Simulation summary

We ran r2SCAN on an O atom (bonded to 2 In and 2 Ga; 3.34 Å from the defect) at interstitial H (charge -1; as a hydroxyl; nearest metals Ga at 2.3 Å, In at 2.5 Å, In at 2.5 Å, In at 2.8 Å and Ga at 3.1 Å) in indium gallium oxide (amorphous, 1 In per 2 Ga) (remark: such values missed their lab check; a learned potential made the glass; metals trap two of the electrons, and in HSE06 such forms are almost never as stable as charge +1; includes a lasting rearrangement of the glass; the sign means little, as η is near 1) and found that its oxygen-17 quadrupolar coupling C_Q is 2.03 MHz and its quadrupolar asymmetry parameter ηQ is 0.94.

When an O atom (neighbours Ga at 1.81 Å (which has 4 O), Zn at 1.90 Å (4 O), Zn at 1.97 Å (4 O); 2.46 Å from the defect) at an O vacancy (charge 0; the missing O was bonded to 2 Ga and 2 Zn; nearest metals Ga at 1.5 Å, Zn at 1.6 Å, Zn at 2.3 Å, Ga at 2.7 Å and Ga at 3.5 Å) in amorphous In-Ga-Zn-O (In:Ga:Zn = 1:3:6) is calculated with r2SCAN (remark: such values missed their lab check; a learned potential made the glass), the oxygen-17 quadrupolar coupling C_Q is 4.89 MHz and the quadrupolar asymmetry parameter ηQ is 0.72.

We ran r2SCAN on an O atom (bonded to 1 In, 1 Ga and 2 Zn; 3.06 Å from the defect) at an O vacancy holding one H (charge -1; as H on metal; the missing O was bonded to 2 In and 2 Zn; nearest metals In at 1.4 Å, In at 2.3 Å, Zn at 2.4 Å, Zn at 3.1 Å and Zn at 3.1 Å) in amorphous In-Ga-Zn oxide (In:Ga:Zn = 2:1:3) (remark: such values missed their lab check; a learned potential made the glass; it may ionize in a larger cell; metals trap two of the electrons, and in HSE06 such forms are almost never as stable as charge +1) and found that its oxygen-17 quadrupolar coupling C_Q is 2.13 MHz and its quadrupolar asymmetry parameter ηQ is 0.77.

When an O atom (bonded to 2 Ga and 1 Zn; 2.62 Å from the defect) at an O vacancy with one H 3.5 Å away (charge -1; as H on metal; the missing O was bonded to 1 Ga and 3 Zn; the metals nearest to the vacant site are Zn at 1.5 Å, Ga at 1.7 Å, Zn at 2.0 Å, In at 3.3 Å and Ga at 3.5 Å) in amorphous In-Ga-Zn-O (In:Ga:Zn = 3:2:1) is calculated with r2SCAN (remark: such values missed their lab check; a learned potential made the glass; metals trap two of the electrons, and in HSE06 such forms are almost never as stable as charge +1), the oxygen-17 quadrupolar coupling C_Q is 4.73 MHz and the quadrupolar asymmetry parameter ηQ is 0.83.

We ran r2SCAN on an O atom (bonded to 2 In and 1 Ga at 1.82 to 2.14 Å) in amorphous In-Ga-Zn oxide (In:Ga:Zn = 4:1:1) (defect-free, quenched sample 7) (remark: such values missed their lab check; a learned potential made the glass) and found that its oxygen-17 quadrupolar coupling C_Q is 4.61 MHz and its quadrupolar asymmetry parameter ηQ is 0.43.

We ran HSE06 on r2SCAN geometries on an O atom (bonded to 3 Ga at 1.78 to 2.09 Å) in amorphous Ga-Zn oxide (Ga:Zn = 5:1) (defect-free, quenched sample 7) (remark: such values missed their lab check; a learned potential made the glass) and found that its oxygen-17 quadrupolar coupling C_Q is 5.47 MHz.

When an O atom (bonded to 3 Ga at 1.80 to 2.01 Å) in amorphous In-Ga oxide (In:Ga = 1:5) (defect-free, quenched sample 7) is calculated with HSE06 on r2SCAN geometries (remark: such values missed their lab check; a learned potential made the glass), the oxygen-17 quadrupolar coupling C_Q is 5.91 MHz.

We ran r2SCAN on an O atom (neighbours In at 2.09 Å (which has 5 O), In at 2.16 Å (5 O), In at 2.23 Å (5 O), In at 2.25 Å (6 O); 2.48 Å from the defect) at an O vacancy holding one H (charge +1; as H on metal; the missing O was bonded to 3 In and 1 Zn; nearest metals Zn at 2.0 Å, In at 2.1 Å, In at 2.2 Å, In at 2.8 Å and In at 3.5 Å) in indium zinc oxide (amorphous, 2 In per 1 Zn) (remark: such values missed their lab check; a learned potential made the glass) and found that its oxygen-17 quadrupolar coupling C_Q is -1.93 MHz and its quadrupolar asymmetry parameter ηQ is 0.48.

We ran r2SCAN on an O atom (bonded to 1 Ga and 2 Zn at 1.80 to 1.96 Å) in amorphous In-Ga-Zn-O (In:Ga:Zn = 5:1:6) (no defects, quench #7) (remark: such values missed their lab check; a learned potential made the glass) and found that its oxygen-17 quadrupolar coupling C_Q is 2.56 MHz and its quadrupolar asymmetry parameter ηQ is 0.74.

When an O atom (bonded to 1 In and 2 Ga; 2.87 Å from the defect) at an O vacancy (charge +2; the missing O was bonded to 1 In and 2 Ga; nearest metals Ga at 1.7 Å, Ga at 1.8 Å, In at 2.1 Å, Ga at 2.9 Å and Ga at 3.2 Å) in indium gallium oxide (amorphous, 1 In per 1 Ga) is calculated with HSE06 on r2SCAN geometries (remark: such values missed their lab check; a learned potential made the glass; includes a lasting rearrangement of the glass), the oxygen-17 quadrupolar coupling C_Q is 4.29 MHz.

When an O atom (bonded to 4 Zn at 1.91 to 2.05 Å) in amorphous Ga-Zn oxide (Ga:Zn = 1:1) (defect-free, quenched sample 7) is calculated with HSE06 on r2SCAN geometries (remark: such values missed their lab check; a learned potential made the glass), the oxygen-17 quadrupolar coupling C_Q is 2.23 MHz.

When an O atom (bonded to 1 Ga and 3 Zn at 1.86 to 2.20 Å) in gallium zinc oxide (amorphous, 1 Ga per 5 Zn) (no defects, quench #5) is calculated with r2SCAN (remark: such values missed their lab check; a learned potential made the glass), the oxygen-17 quadrupolar coupling C_Q is -2.55 MHz and the quadrupolar asymmetry parameter ηQ is 0.75.